Calculated properties

Compound; Space group; Functional; Density of states N(E) averaged over approximately EF ± 0.2 eV [states/eV per atom]
PdSbF6; Fm-3m; r²SCAN+SOC; 0.765